{"formula": "SrRh3Cu2", "sg": "No. 191", "xc": "r²SCAN", "intensity reflection coefficient at 450 nm [%]": 60, "intensity reflection coefficient at 550 nm [%]": 67, "intensity reflection coefficient at 633 nm [%]": 69, "intensity reflection coefficient at 650 nm [%]": 69}
{"formula": "NbW6Mo5", "sg": "No. 71", "xc": "r²SCAN", "intensity reflection coefficient at 450 nm [%]": 55, "intensity reflection coefficient at 550 nm [%]": 56, "intensity reflection coefficient at 633 nm [%]": 58, "intensity reflection coefficient at 650 nm [%]": 58}
{"formula": "Mg4AgGa", "sg": "No. 12", "xc": "r²SCAN", "intensity reflection coefficient at 450 nm [%]": 84, "intensity reflection coefficient at 550 nm [%]": 83, "intensity reflection coefficient at 633 nm [%]": 83, "intensity reflection coefficient at 650 nm [%]": 83}
{"formula": "La3AuC", "sg": "No. 11", "xc": "r²SCAN", "intensity reflection coefficient at 450 nm [%]": 44, "intensity reflection coefficient at 550 nm [%]": 49, "intensity reflection coefficient at 633 nm [%]": 46, "intensity reflection coefficient at 650 nm [%]": 46}
{"formula": "ZnSc4N2S", "sg": "No. 187", "xc": "r²SCAN", "intensity reflection coefficient at 450 nm [%]": 30, "intensity reflection coefficient at 550 nm [%]": 29, "intensity reflection coefficient at 633 nm [%]": 33, "intensity reflection coefficient at 650 nm [%]": 34}
{"formula": "Ba2Zn5Ge", "sg": "No. 63", "xc": "r²SCAN", "intensity reflection coefficient at 450 nm [%]": 49, "intensity reflection coefficient at 550 nm [%]": 58, "intensity reflection coefficient at 633 nm [%]": 65, "intensity reflection coefficient at 650 nm [%]": 64}
{"formula": "Y6Se5S", "sg": "C2/m", "xc": "r²SCAN", "intensity reflection coefficient at 450 nm [%]": 25, "intensity reflection coefficient at 550 nm [%]": 54, "intensity reflection coefficient at 633 nm [%]": 66, "intensity reflection coefficient at 650 nm [%]": 68}
{"formula": "MoMnCo", "sg": "No. 74", "xc": "r²SCAN", "intensity reflection coefficient at 450 nm [%]": 62, "intensity reflection coefficient at 550 nm [%]": 62, "intensity reflection coefficient at 633 nm [%]": 60, "intensity reflection coefficient at 650 nm [%]": 61}
{"formula": "Dy5Mg24", "sg": "No. 217", "xc": "r²SCAN", "intensity reflection coefficient at 450 nm [%]": 70, "intensity reflection coefficient at 550 nm [%]": 69, "intensity reflection coefficient at 633 nm [%]": 75, "intensity reflection coefficient at 650 nm [%]": 75}
{"formula": "RuPdAl2", "sg": "No. 123", "xc": "r²SCAN", "intensity reflection coefficient at 450 nm [%]": 44, "intensity reflection coefficient at 550 nm [%]": 50, "intensity reflection coefficient at 633 nm [%]": 54, "intensity reflection coefficient at 650 nm [%]": 54}
{"formula": "La2Zn7Sn", "sg": "P-4m2", "xc": "r²SCAN", "intensity reflection coefficient at 450 nm [%]": 55, "intensity reflection coefficient at 550 nm [%]": 56, "intensity reflection coefficient at 633 nm [%]": 56, "intensity reflection coefficient at 650 nm [%]": 56}
{"formula": "Y2Mg15Zn2", "sg": "No. 166", "xc": "r²SCAN", "intensity reflection coefficient at 450 nm [%]": 77, "intensity reflection coefficient at 550 nm [%]": 75, "intensity reflection coefficient at 633 nm [%]": 74, "intensity reflection coefficient at 650 nm [%]": 74}